Simulation summary

quartz (SiO₂) (P3₂21), substitutional gold impurity at the silicon site (Au_Si), charge -1, atom: Si with 4 O at 1.60 to 1.63 Å, 3.1 Å from the defect by HSE06 ΔSCF on r2SCAN geometries (remark: such values missed their lab check; the frozen core may make Si's shifts 10 to 20% too large) => ΔE_B(Si 2p) relative to the perfect crystal -1.47 eV
amorphous mixed oxide of indium, gallium and zinc in the atomic proportions 1:4:1, Ga atom (neighbours O at 1.79, 1.89, 1.95, 2.04 and 2.18 Å; nearest metal Ga at 2.96 Å; 2.4 Å from the defect) at interstitial H (charge +1; as a hydroxyl; nearest metals Ga at 2.4 Å, Ga at 2.5 Å, Ga at 2.6 Å, Ga at 2.6 Å and In at 2.7 Å) by HSE06 ΔSCF on r2SCAN geometries (remark: not checked against measurements; a learned potential made the glass; without the cell's charged background, about 0.2 eV higher per unit of positive charge) => Ga 2p chemical shift in binding energy, referenced to the average of all Ga sites in the defect-free film 0.38 eV
SiHI₂ adsorbed on the (010) surface of NiSi with mixed Ni/Si termination (lattice parameters b < a < c) by rev-vdW-DF2 (remark: this method missed its lab check; a bond is so stretched that an adsorbate may be little more than its pieces; some starts fell apart, so it may be short-lived) => ΔE_form with HI, SiH₄ and H₂ gases as the energy reference -2.89 eV
amorphous InGaZnO₄ with a low mass density of 5.53 g cm⁻³, Zn atom (bonded to 4 O; 3.03 Å from the defect) at interstitial H (charge -1; as a hydroxyl; nearest metals Zn at 2.3 Å, Zn at 2.4 Å, Ga at 3.0 Å, In at 3.0 Å and Zn at 3.0 Å) by DFT (r2SCAN) (remark: such values missed their lab check; a learned potential made the glass; metals trap two of the electrons, and in HSE06 such forms are almost never as stable as charge +1; includes a lasting rearrangement of the glass; the sign means little, as η is near 1) => ⁶⁷Zn quadrupolar coupling constant C_Q 30.3 MHz, asymmetry η_Q of the quadrupole coupling tensor 0.96
splitting of chemisorbed AlF₂ into adsorbed AlF and a fluorine adatom on Al-terminated Al₃Ta(110) by optB88-vdW//rev-vdW-DF2 (remark: the same calculation in rev-vdW-DF2 missed its lab check; the top lies below the separated reactants or products) => activation barrier relative to the adsorbed reactant 0.68 eV
Ni₂Si (Pnma), nickel vacancy (V_Ni), 4c nickel site, first neighbor a silicon atom 2.32 Å away by r2SCAN + dilute-defect thermodynamics (remark: not checked against measurements) => E_f,eff (low T, stoichiometric composition) 0.90 eV
bare W(110), reaction HfCl4 → HfCl3* + Cl* at a full inhibitor layer of butylphosphonic acid (bound by BuPO3H2 → PC4H10O3* + ½ H2; 5.4 per nm²), 1.48 nm² cell by optB88-vdW//r2SCAN+rVV10 (remark: not checked against measurements; the inhibitors move aside, over an unknown barrier; the top may be a constrained point on the way into the layer) => ΔE_TS (vs. separated reactants) 1.39 eV, shift of the transition-state energy by the inhibitor, inhibited less uninhibited surface, each at its best site 3.84 eV
IrSn₂ (Fm-3m), crystal structure from r2SCAN by LAK => ⟨v_F⟩ 9.03 ×10⁵ m/s
α-AlF₃(01-12) with one extra AlF₃ formula unit, ligand transfer F* + SiBr4 → Br* + SiFBr3, which hands Br to the added Al atom (originally bonded to 5 F), surface area of 1.92 nm² per cell by HSE06-D3(BJ)//r2SCAN+rVV10 (remark: not checked against measurements; the product has a lower form) => ΔE_r from isolated reactants to desorbed products 0.17 eV, ΔE_des of the gaseous product 0.64 eV
Si, indium–silicon defect pair (In_Si–Siᵢ), charge 0, spin 1/2, about Cs symmetry, nucleus: Si with 3 Si at 2.34 to 2.35 Å and 1 In at 2.59 Å, 2.94 Å from the atom with the most spin by r2SCAN on HSE06 geometries (remark: probably depends on the cell's size) => spin density integrated over the atom's Voronoi cell 0.032 electrons
the gas-phase reaction BMe2(OEt) → BHMe2 + MeCHO by ωB97M-V//PBE0-D3(BJ) (remark: not checked against measurements) => heat of reaction at 298 K (ΔH, negative if exothermic) 207.4 kJ/mol, G(products) − G(reactants) at 298 K and 1 bar 155 kJ/mol, G(products) − G(reactants) at 500 K and 1 bar 118 kJ/mol, G(products) − G(reactants) at 700 K and 1 bar 81 kJ/mol
tetragonal (P42/nmc) Hf0.5Zr0.5O2 with Zn on 6.25% of the cation sites and compensating vacancies on 3.12% of the O sites, stress-free, one quasi-random Hf15Zr15Zn2O62 cell by HSE06 on r2SCAN+rVV10 geometries (remark: the same calculation in r2SCAN+rVV10 missed its lab check) => total energy relative to the ferroelectric orthorhombic phase (Pca21) 7.6 meV per formula unit
freestanding (111)-oriented HfO₂ thin film 5 cation layers thick, cut from the ferroelectric orthorhombic Pca2_1 phase, polar axis ∥ c, double-sided HF adsorption at 4 per 45 Å² per face by one-shot HSE06 on r2SCAN+rVV10 orbitals and geometries (remark: not checked against measurements; some molecules are loosely bound and turn easily; sensitive to the arrangement of H; the k-mesh can miss a band edge) => χ (bulk CBM, P⁺ surface) 0.94 eV, electron affinity of the P− face measured from the bulk E_C 3.57 eV
solid Co(cod)(C5H5), P21/c phase, molecular solid, 4 formula units in each primitive cell by rev-vdW-DF2 (remark: this method missed its lab check on differences between like compounds; probably too high, as the crystal has no thermal expansion or disorder; a very soft mode may overstate the entropy and pressure) => ΔS_sub(298 K, 1 bar) 210 J/(mol K)
Ir(111) with adsorbed CH₃CH₂C by rev-vdW-DF2 => net Bader charge of the adsorbate -0.21 e, work function change upon adsorption at one adsorbate per 1.03 nm² -0.53 eV, harmonic ν_max of the adsorbate 3022 cm⁻¹
InAs, substitutional tin impurity at the indium site (Sn_In), charge state +1, free-carrier scattering neglected, defect concentration 1 × 10²⁰ cm⁻³ by HSE06 (partly with r2SCAN force constants) + T-matrix and Boltzmann transport (remark: the same calculation in r2SCAN missed its lab check on dopants that give free carriers; the defect's scattering is probably a little low) => phonon thermal conductivity at room temperature with defect-induced force-constant changes but no mass difference 25.1 W m-1 K-1